Calculated properties

H-covered diamond(111), neutral S atom on C's site, 0.88 nm² cell / RPBE//r2SCAN+rVV10 (remark: r2SCAN+rVV10 missed its lab check; a carrier lies partly on the slab's underside; its electronic state is in doubt; the dopant has lost some of that site's bonds) / segregation energy from layer 8 to layer 3, negative if favorable -2.07 eV